Computed values

orthorhombic Be1 Mg1 Si1 (Pnma) (treated as non-magnetic) was studied in r2SCAN meta-GGA, where its formation energy equals 0.01 eV per atom.
monoclinic Cu1 F5 Ni1 (Cc) was studied in r²SCAN+U, where its formation energy equals -1.89 eV per atom.